First-principles data

Within HSE, Lu(Hf)–S(O) in monoclinic HfO₂ (P2₁/c, No. 14) (charge 0, spin 1/2, on the O site with 3 Hf at a mean 2.08 Å, about C1 symmetry, nucleus: Lu with 6 O at 2.14 to 2.31 Å and 1 S at 2.89 Å, part of the defect, 2.89 Å from the atom with the most spin) (remark: this charge is never the stable one) is found to have a net spin on the atom (in its Voronoi cell) of 0.021 electrons, a net s spin on the atom (in its PAW sphere) of 0.001 electrons, a net p spin on the atom (in its PAW sphere) of 0.002 electrons, a net d spin on the atom (in its PAW sphere) of 0.010 electrons and a net f spin on the atom (in its PAW sphere) of 0.004 electrons.
Se on Si's site next to Sn on Si's site in diamond cubic Si (Fd-3m) (charge +1, spin 1/2, about C3v symmetry, nucleus: Si with 4 Si at 2.35 to 2.36 Å, 8.15 Å from the atom with the most spin, mean of 3 alike) was studied in r2SCAN on HSE06 geometries (remark: probably depends on the cell's size), where its net spin on the atom (in its Voronoi cell) equals 0.003 electrons.
P(C)–Ti(Si) in 4H-SiC (4H polytype, charge 0, spin 1/2, on the quasi-cubic site of C and the quasi-cubic site of Si, about Cs symmetry, nucleus: Si with 3 C at 1.86 to 1.87 Å and 1 P at 2.15 Å, 3.76 Å from the atom with the most spin, mean of 2 alike) was studied in DD-PBE0 on HSE06 geometries (remark: not fully relaxed), where its net spin on the atom (in its Voronoi cell) equals 0.013 electrons.
Si(La)–Oᵢ in A-La₂O₃ (charge 0, spin 1/2, about C1 symmetry, nucleus: La with 7 O at 2.37 to 2.72 Å, 2.49 Å from the atom with the most spin) was studied in DD-PBE0 on HSE06 geometries (remark: this charge is never the stable one), where its net spin on the atom (in its Voronoi cell) equals 0.018 electrons.